C36H30N4 [P-1] by HSE06+D3(BJ) (remark: doubtful: the cell isn't fully relaxed) => calculated direct gap Eg,dir 1.151 eV
CdMgGe2O4 [Pmm2] by B3PW91 => calculated direct gap Eg,dir 1.657 eV
HgBe3Se4 [P-43m] by PBE0 => calculated direct gap Eg,dir 3.303 eV, G_VRH 36.54 GPa, E_VRH 93.83 GPa, elastic tensor component C11 109.3 GPa, elastic tensor component C12 53.91 GPa, elastic tensor component C44 44.00 GPa
S [P21/c], at 8 GPa by HSE06+D3(BJ) => calculated direct gap Eg,dir 2.931 eV
pseudobrookite magnesium dititanate, biaxially strained by -0.8% in the (010) plane by PBEsol => calculated direct gap Eg,dir 2.825 eV; vs expt.: unstrained MgTi2O5 (pseudobrookite, Cmcm): band gap 3.4 eV
K4HgP2 [R-3m], +1% biaxial strain in the (11-20) plane by GLLB-SC => calculated direct gap Eg,dir 3.023 eV
Bi3SbSeTe5 [R3m], P = 2 GPa by HSE06+D3 => calculated direct gap Eg,dir 0.573 eV
MgPb4S3Se2 [I4mm], applied [100]–[001] shear of +4.5% by HSE06 (remark: doubtful: the cells may differ in a second way, such as a distortion that only some of them made, so their differences needn't come from the stated change) => calculated direct gap Eg,dir 1.103 eV, E_strain -0.696 meV per atom, shearing stress 0.187 GPa